Calculated properties

Crystal & Space group & System & Method & Solution energy at the solubility limit [eV] & Solute misfit volume [Å³ per solute atom] \\
\hline
aluminum diboride & P6/mmm & dilute barium atom occupying an aluminum lattice site & DFT (r2SCAN) & 9.18 & 23.3 \\